Computed values

| crystal | space group | functional | electron effective mass [m₀] |
|---|---|---|---|
| CsNbF₆ | R3̄ | DFT-r2SCAN | 36.00 |
| NiSeO₃ | Pnma | r2SCAN+U | 4.00 |
| FeTiO₃ | Cmcm | r2SCAN+U | 2.50 |
| Tl₂TiS₃ | P2₁/m | r2SCAN+rVV10 | 1.70 |
| CsCd(SCN)₃ | P2₁/c | DFT-r2SCAN | 1.90 |
| Rb₂TcBr₂Cl₄ | I4/mmm | r2SCAN+rVV10 | 3.40 |
| GeWO₄ | C2/c | r2SCAN+U | 1.80 |
| PbVO₃Cl | Pnma | r2SCAN+rVV10 | 3.90 |
| BaIrF₆ | R3̄m | DFT-r2SCAN | 39.00 |
| CuAuF₆ | R3̄ | DFT-r2SCAN | 1.10 |
| Ruddlesden-Popper Cs₂CdCl₄ | - | r2SCAN+rVV10 | 0.52 |
| FeAlCrO4 | C2/c | r2SCAN+U | 1.10 |
| LuRhO₃ perovskite | - | DFT-r2SCAN | 3.20 |
| NaLi₂RhH₆ | P3̄m1 | DFT-r2SCAN | 0.56 |
| Ag₂GeSe₂S | Cmc2₁ | r2SCAN+rVV10 | 0.13 |
| Li2Pb2O3 | P21/c | r2SCAN+rVV10 | 0.73 |